Computed values

PBEsol predicts that a neutral vacant Te site (Va_{Te}) (next to 1 Mo and 2 Zr) in a sheet of Mo₂ZrSe₄Te₂ (27 atoms per supercell) has a DOS within ~0.4 eV of EF of 0.452 states/eV per atom.

MACE-MPA-0 (machine-learned potential) gives CrScO₄ (110) (space group I4₁/amd) (slab thickness = 9.5 Å) a surface energy of 0.57 J/m².

rMS-RPBEl predicts that Cu at the Pd position (Cu_{Pd}) in Al₆PdCa (space group P4/mmm) (1/4 substitution) (remark: doubtful: it includes the strain energy of another functional's geometry) has a substitution energy E_sub of 1.66 eV.

HSE06 predicts that the (001) surface of Ba2MoO4 (space group I4/mmm) (13.5 Å film) (remark: doubtful: it includes the strain energy of another functional's geometry) has a surface energy of 0.44 J/m².

r2SCAN gives Cr₄V₃ (space group R3m) a heat of formation of 0.08 eV atom⁻¹.

HSE06 gives W₂Nb (100) (space group Cmmm) (slab thickness = 8.0 Å) (remark: doubtful: it includes the strain energy of another functional's geometry) a surface energy of 3.94 J/m².

PBEsol gives a neutral Si-on-Ge antisite (Si_{Ge}) (site 2 of 2) in SnSi₄C₃Ge₂ (space group P3m1) (30-atom cell, μi = μi(pure element)) an E_form of -0.23 eV.

PET-OMat-S (machine-learned potential) predicts that Au3AgIn5 (space group I-4m2) has a lowest zone-centre optic mode frequency (negative when imaginary) of 32.40 1/cm.

In experiments on ZrS2 (P-3m1), the formation enthalpy is -135.3 kcal/mol (298 K). PBEsol gives ZrS2 (space group P21/m) a heat of formation of -1.61 eV atom⁻¹.

r2SCAN predicts that the (10-11) surface of Eu2O2S (space group P-3m1) (11.9 Å film) has a magnetic moment per atom of 2.40 Bohr magnetons per atom.

TM gives a (10-10) film of ScPtSn (about 8 Å thick, with Pd for the outermost Pt) a DOS within ~0.2 eV of EF of 0.843 states/eV per atom.

HSE06 predicts that a neutral S vacancy (site 3 of 4) in PbSnS2 (space group C2/m) (48-atom cell, from the pure elements) (remark: doubtful: it includes the strain energy of another functional's geometry) has an E_form of 1.53 eV.

r²SCAN+D3(BJ) predicts that Zn at the Al position (Zn_{Al}) (site 1 of 2) in AlScYN₃ (space group P3m1) (1/8 substitution) (remark: doubtful: the moment doesn't fit the electron count, so bands are partly filled on this k-mesh) has a calculated maximum gap around the Fermi energy of 0.455 eV and a calculated occupied-unoccupied gap of 0.000 eV.

r²SCAN+rVV10 predicts that a neutral vacant Ti site (Va_{Ti}) (next to 8 Al and 4 Ti) in Al₁₀Nb₃Ti₃ (space group Cmmm) (32 atoms per supercell) has a DOS within ~0.4 eV of EF of 0.530 states/eV per atom.

SCAN+rVV10 predicts that Al₃In₂Sb₅ (space group Imm2) has a calculated direct gap Eg,dir of 0.754 eV.

HSE06 predicts that Ce2Ru2Al (space group Cmce) (remark: doubtful: it includes the strain energy of another functional's geometry) has a heat of formation of -0.68 eV atom⁻¹.

HISS gives Zn₂CdPbSe₄ (100) (space group I4̄) (slab thickness = 15.3 Å) a calculated direct gap Eg,dir of 2.475 eV.

r2SCAN gives a neutral Ga-on-In antisite in InGaSSe (space group Pmn21) (32-atom cell, from the pure elements) (remark: doubtful: it includes the strain energy of another functional's geometry) an E_form of 0.09 eV.

SevenNet-0 (machine-learned potential) gives BeSiAs2 (space group Pmn21) a K0 of 65 GPa.

M05 gives AgTlK₂H₄ (space group Imm2) a calculated bandgap of 2.85 eV.

PBEsol gives Ga at the Sb position (Ga_{Sb}) in Au₂Sb (space group P6₃/mmc) (1/8 substitution) a DOS within ~0.4 eV of EF of 0.360 states/eV per atom.

N12 gives RuW₅Ta₆ (001) (space group Immm) (slab thickness = 20.3 Å) (remark: doubtful) a DOS within ~0.2 eV of EF of 0.632 states/eV per atom.

GAM gives a (110) surface slab of RuTaZr (thickness ≈ 11 Å, Rh substituted for the outermost Ru) a calculated bandgap of 0.00 eV.

PBEsol gives Zn substituting for Pd (5-fold site) in Ca2Pd3AgSb4 (space group C222) (1 in 9) a DOS within ~0.4 eV of EF of 0.373 states/eV per atom.